Calculated properties

a-InGaO (In:Ga = 1:5), Ga atom (bonded to 4 O at 1.81 to 1.89 Å), defect-free quenched configuration #1 by LAK on r2SCAN geometries (remark: such values missed their lab check; a learned potential made the glass) → NQCC C_Q for Ga-71 23.6 MHz
a-InGaZnO₄ (cooling rate 3 K/ps), Ga atom (with a share of the trapped electrons; neighbours O at 1.88 and 1.88 Å; nearest metal Zn at 2.49 Å; 1.68 Å from the defect) at an O vacancy (charge 0; the missing O was bonded to 1 In, 1 Ga and 2 Zn; nearest metals Ga at 1.7 Å, Zn at 1.7 Å, In at 2.6 Å, Zn at 2.8 Å and Ga at 3.7 Å) by LAK on r2SCAN geometries (remark: such values missed their lab check; a learned potential made the glass) → NQCC C_Q for Ga-71 49.2 MHz, η (EFG) 0.68
amorphous Ga2O3, Ga atom (bonded to 5 O at 1.84 to 2.06 Å), defect-free, quenched sample 1 by LAK on r2SCAN geometries (remark: such values missed their lab check; a learned potential made the glass) → NQCC C_Q for Ga-71 14.3 MHz
amorphous In-Ga-Zn oxide (In:Ga:Zn = 1:4:1), Ga atom (bonded to 4 O; 3.23 Å from the defect) at interstitial H (charge -1; as H on metal; nearest metals Ga at 1.6 Å, Ga at 2.9 Å, Ga at 3.1 Å, In at 3.2 Å and In at 3.2 Å) by LAK on r2SCAN geometries (remark: such values missed their lab check; a learned potential made the glass; usually not the lowest form at this charge; includes a lasting rearrangement of the glass; the sign means little, as η is near 1) → NQCC C_Q for Ga-71 -12.0 MHz
a-GaZnO (Ga:Zn = 1:1), Ga atom (bonded to 4 O; 2.66 Å from the defect) at an O vacancy (charge 0; the missing O was bonded to 3 Ga; nearest metals Ga at 1.5 Å, Ga at 1.7 Å, Ga at 2.7 Å, Zn at 3.1 Å and Zn at 3.2 Å) by LAK on r2SCAN geometries (remark: such values missed their lab check; a learned potential made the glass) → NQCC C_Q for Ga-71 20.2 MHz
a-InGaO (In:Ga = 1:2), Ga atom (bonded to 4 O; 3.30 Å from the defect) at an O vacancy holding one H (charge +1; as H on metal; the missing O was bonded to 4 Ga; nearest metals Ga at 1.8 Å, Ga at 2.0 Å, Ga at 2.2 Å, Ga at 2.2 Å and Ga at 3.3 Å) by HSE06 on r2SCAN geometries (remark: such values missed their lab check; a learned potential made the glass) → NQCC C_Q for Ga-71 -20.9 MHz
amorphous In-Ga oxide (In:Ga = 3:1), Ga atom (bonded to 4 O; to 5 O without the defect; 2.30 Å from the defect) at an O vacancy (charge +2; the missing O was bonded to 3 In and 1 Ga; nearest metals In at 2.2 Å, Ga at 2.3 Å, In at 2.3 Å, In at 2.8 Å and Ga at 3.1 Å) by LAK on r2SCAN geometries (remark: such values missed their lab check; a learned potential made the glass) → NQCC C_Q for Ga-71 17.8 MHz
amorphous 2:3:1 indium-gallium-zinc oxide, Ga atom (bonded to 4 O; 3.97 Å from the defect) at an O vacancy holding two H (charge 0; as two H on metals; the missing O was bonded to 1 In and 2 Ga; nearest metals Ga at 1.8 Å, In at 2.1 Å, Ga at 2.5 Å, Zn at 3.3 Å and Ga at 3.4 Å) by r²SCAN (remark: such values missed their lab check; a learned potential made the glass) → NQCC C_Q for Ga-71 -12.6 MHz, η (EFG) 0.82
amorphous 2:1:1 indium-gallium-zinc oxide, Ga atom (bonded to 4 O; 2.24 Å from the defect) at an O vacancy holding one H (charge +1; as H on metal; the missing O was bonded to 1 In, 1 Ga and 2 Zn; nearest metals In at 1.9 Å, Zn at 2.0 Å, Zn at 2.1 Å, Ga at 2.2 Å and Ga at 3.6 Å) by LAK on r2SCAN geometries (remark: such values missed their lab check; a learned potential made the glass) → NQCC C_Q for Ga-71 -14.7 MHz
amorphous In-Ga-Zn oxide (In:Ga:Zn = 4:1:1), Ga atom (bonded to 4 O; 3.08 Å from the defect) at interstitial H (charge -1; as a hydroxyl; nearest metals Zn at 2.5 Å, In at 2.8 Å, In at 2.8 Å, Ga at 3.0 Å and Ga at 3.1 Å) by HSE06 on r2SCAN geometries (remark: such values missed their lab check; a learned potential made the glass; it may ionize in a larger cell; metals trap two of the electrons, and in HSE06 such forms are almost never as stable as charge +1) → NQCC C_Q for Ga-71 -15.3 MHz
amorphous 1:3:6 indium-gallium-zinc oxide, Ga atom (bonded to 5 O; 3.04 Å from the defect) at interstitial H (charge -1; as a hydroxyl; nearest metals Zn at 2.5 Å, Zn at 2.5 Å, Zn at 2.6 Å, Zn at 2.8 Å and Zn at 3.0 Å) by r²SCAN (remark: such values missed their lab check; a learned potential made the glass; it may ionize in a larger cell; metals trap two of the electrons, and in HSE06 such forms are almost never as stable as charge +1; the sign means little, as η is near 1) → NQCC C_Q for Ga-71 -11.2 MHz, η (EFG) 0.95
amorphous In-Ga-Zn oxide (In:Ga:Zn = 1:3:2), Ga atom (bonded to 5 O; 3.46 Å from the defect) at interstitial H (charge -1; as a hydroxyl; nearest metals Zn at 2.3 Å, Ga at 2.4 Å, Ga at 2.4 Å, In at 2.8 Å and In at 3.2 Å) by r²SCAN (remark: such values missed their lab check; a learned potential made the glass; metals trap two of the electrons, and in HSE06 such forms are almost never as stable as charge +1; includes a lasting rearrangement of the glass) → NQCC C_Q for Ga-71 9.7 MHz, η (EFG) 0.83
amorphous In-Ga-Zn oxide (In:Ga:Zn = 1:2:1), Ga atom (bonded to 5 O; 1.96 Å from the defect) at an O vacancy (charge +2; the missing O was bonded to 3 Ga; nearest metals Ga at 2.0 Å, Ga at 2.1 Å, Ga at 2.2 Å, Zn at 2.7 Å and Zn at 3.1 Å) by r²SCAN (remark: such values missed their lab check; a learned potential made the glass) → NQCC C_Q for Ga-71 20.0 MHz, η (EFG) 0.33
amorphous 4:2:3 indium-gallium-zinc oxide, Ga atom (bonded to 5 O; 3.96 Å from the defect) at an O vacancy holding two H (charge 0; as two H on metals; the missing O was bonded to 3 In; nearest metals In at 2.0 Å, In at 2.2 Å, In at 2.3 Å, Ga at 3.0 Å and Zn at 3.1 Å) by r²SCAN (remark: such values missed their lab check; a learned potential made the glass) → NQCC C_Q for Ga-71 12.0 MHz, η (EFG) 0.69
amorphous Ga-Zn oxide (Ga:Zn = 1:2), Ga atom (neighbours O at 1.85, 1.86 and 1.93 Å; H at 1.54 Å; nearest metal Zn at 3.15 Å; 1.54 Å from the defect) at an O vacancy holding one H (charge +1; as H on metal; the missing O was bonded to 2 Ga and 2 Zn; nearest metals Ga at 1.7 Å, Zn at 2.5 Å, Zn at 2.7 Å, Zn at 3.4 Å and Ga at 3.6 Å) by LAK on r2SCAN geometries (remark: such values missed their lab check; a learned potential made the glass; includes a lasting rearrangement of the glass) → NQCC C_Q for Ga-71 -28.4 MHz, η (EFG) 0.36